Simulation summary

Formula	Symmetry	Case	Method	Formation energy per atom [eV per atom]
ordered Rb₀.₅K₀.₅HSO₃	P1	1 + 1 superlattice	PBEsol	-1.49
ordered MgSn₀.₅Si₀.₅N₂	Pm	2 + 2 superlattice	PET-OMAD-S+D3(BJ) (machine-learned potential)	-0.82
Gd₂SbO₂	I4/mmm	-	PBEsol	-2.75
SrPtSnSiGe	P4mm	2 + 2 superlattice	r2SCAN	-0.64